* CaRbAt₃ in P6₃/mmc: PET-MAD-S 1.6 (machine-learned potential) formation energy -1.69 eV/atom
* La2Au4Zn2GaSn in C222: mBEEF formation energy -0.76 eV/atom
* Hf3Te in Pm-3m: LDA formation energy -0.23 eV/atom
* CdAgLaP₂ in P3m1: LAK (remark: doubtful: it includes the strain energy of another functional's geometry) formation energy -0.81 eV/atom
* Cu₂W in I4/mmm: TPSS (remark: doubtful: it includes the strain energy of another functional's geometry) formation energy 0.27 eV/atom
* GaAl4Sb3As2 in R3m: GGA-PBEsol formation energy -0.18 eV/atom
* ordered Mg₀.₇₅Hg₀.₂₅Te in Cmmm: SCAN (remark: doubtful: it includes the strain energy of another functional's geometry) formation energy -0.64 eV/atom
* K₃SbS₂Se₂ in Fmm2: GGA-PBEsol formation energy -0.87 eV/atom
* CdCN₂ in I4̄2d: r²SCAN formation energy 0.01 eV/atom
* GaSnSe3 in P-31m: rVV10 formation energy -0.27 eV/atom
* ordered K₀.₅Na₀.₅AgSe in P3̄m1: PET-MAD-S 1.6 (machine-learned potential) formation energy -0.78 eV/atom
* Zn₂PtRhTi₂ in P6̄m2: OFR2 formation energy -0.60 eV/atom
* BaAs₂Sb in C2/m: PET-OMAD-S (machine-learned potential) formation energy -0.55 eV/atom
* ordered In₀.₂Al₀.₈P₀.₆As₀.₄ in Imm2: r²SCAN formation energy -0.63 eV/atom
* PdTaNbS4Se2 in Cm: SevenNet-l3i5 (machine-learned potential) (remark: doubtful: it includes the strain energy of another functional's geometry) formation energy -0.77 eV/atom
* PtTi₂Si₂ in Immm: GGA-PBEsol formation energy -0.90 eV/atom
* SnCaAg₂S₄ in I4̄2m: SevenNet-0+D3(BJ) (machine-learned potential) (remark: doubtful: it relaxed to a cell whose proportions differ from the given one's by over 8%) formation energy -0.74 eV/atom
* SrGaAlS4 in P4/nbm: PET-MAD-S 1.6 (machine-learned potential) formation energy -1.55 eV/atom
* Al₅InP₄As₂ in P3m1: LDA formation energy -0.50 eV/atom
* Ga₃LuSiGe₃O₁₄ in C2/m: SevenNet-0 (machine-learned potential) formation energy -2.00 eV/atom
* V₄CN in C2/m: revTPSS (remark: doubtful: it includes the strain energy of another functional's geometry) formation energy -0.75 eV/atom
* Ir3Ni in R-3m: HSE (remark: doubtful: it includes the strain energy of another functional's geometry) formation energy -0.02 eV/atom
* MnAgGa in P63/mmc: GGA-PBEsol formation energy 0.12 eV/atom
* ordered CsAuSe₀.₅Te₀.₂₅S₀.₂₅ in Imm2: GGA-PBEsol formation energy -0.70 eV/atom